Calculated properties

* nitrogen diffusion from below toward the Rh(100) surface, 3 N adatoms per cell (5.2 nm⁻²), the most weakly bound one resurfacing from its preferred site at most 2.15 Å deep to its preferred surface site while the rest remain adsorbed: BEEF-vdW on rescaled rev-vdW-DF2 geometries (remark: not checked against measurements) overall activation barrier E_a (not ZPE-corrected) 0.14 eV
* amorphous In-Ga oxide (In:Ga = 1:1), O atom (neighbours In at 2.04 Å (which has 5 O), In at 2.07 Å (5 O), In at 2.10 Å (5 O); 2.58 Å from the defect) at an O vacancy (charge +2; the missing O was bonded to 3 In and 1 Ga; nearest metals In at 2.4 Å, In at 2.5 Å, Ga at 2.7 Å, In at 2.7 Å and Ga at 3.2 Å): LAK with a full core hole on r2SCAN geometries (remark: such values missed their lab check; a learned potential made the glass; the structure isn't a minimum in HSE06) E_onset(with defect) − E_onset(without defect) for the same atom's O K-edge absorption -0.51 eV, O K-edge absorption centroid shift relative to the same atom without the defect -0.17 eV
* pristine anatase TiO2(001) after O-to-S substitution at 0.8 sites per nm², cell area 1.28 nm²: r2SCAN+rVV10 (remark: the starting surface has a lower form) mean net atomic charge (Bader) of added S with 2 Ti neighbors -1.00 e, d(S-Ti), mean for added S bonded to 2 Ti 2.410 Å
* m-hafnium oxide, Ir interstitial, charge 0, spin 1/2, about C1 symmetry, nucleus: Hf with 7 O at 2.11 to 2.25 Å and 1 Ir at 2.51 Å, 2.51 Å from the atom with the most spin: PBEsol on HSE06 geometries (remark: this charge is never the stable one) N↑ − N↓ in the atom's Voronoi cell -0.004 electrons